DFT results

SrAgAsO4 (Cmcm), on the lattice of CaAgAsO4 by HSE => calculated minimum direct band gap 4.214 eV
AgMgInSe3 (Cm, monoclinic) by HISS+SOC => calculated minimum direct band gap 1.600 eV
CsBaBr3 (Pnma) by HSE => calculated minimum direct band gap 5.524 eV
YGa3N4 (Pmm2) by LDA => calculated minimum direct band gap 1.716 eV
B7N4P3 (I-4m2, tetragonal) by GW (G₀W₀@r2SCAN) => calculated minimum direct band gap 1.831 eV
GaCl2Br (C2/m, monoclinic), at 6 GPa by sX-LDA => calculated minimum direct band gap 4.674 eV
CdBe4SSe4 (I-4m2, tetragonal) by GGA-PBEsol => calculated minimum direct band gap 2.154 eV
Mg2HfGeSe6 (R3, rhombohedral) by HSE => calculated minimum direct band gap 0.826 eV
BaPbWO6 (P312, trigonal), at 2 GPa by HSE => calculated minimum direct band gap 2.716 eV
Ba3SrTa2O9 (P-3m1, trigonal), +2.4% biaxial strain in the (10-10) plane, other dimensions held by HSE => calculated minimum direct band gap 5.048 eV, strain-induced change in total energy 11.50 meV per atom, average in-plane normal stress (+ tensile, − compressive) 4.609 GPa
15R-SiC (R3m), at 10 GPa by r2SCAN+D3(BJ)-ATM => calculated minimum direct band gap 3.700 eV [expt.: SiC (cubic, F-43m) at ambient pressure: smallest direct gap 6.0 eV (300 K)]
Bi2H2ClI3 (P3m1, trigonal) by r2SCAN+D3(BJ) => calculated minimum direct band gap 1.457 eV
cadmium carbodiimide (R-3m, rhombohedral) by mTASK => calculated minimum direct band gap 4.294 eV
Pb2CdI6 (P-31m, trigonal), -0.75% biaxial strain in the (0001) plane by DD-RSH-CAM => calculated minimum direct band gap 3.826 eV
LiRhS2 (P-3m1), +3% shear strain between [0001] and [1-100] by r2SCAN+D3(BJ) => calculated minimum direct band gap 1.324 eV
GaB2As2Sb (I-4m2) by HSE06@PBE => calculated minimum direct band gap 0.905 eV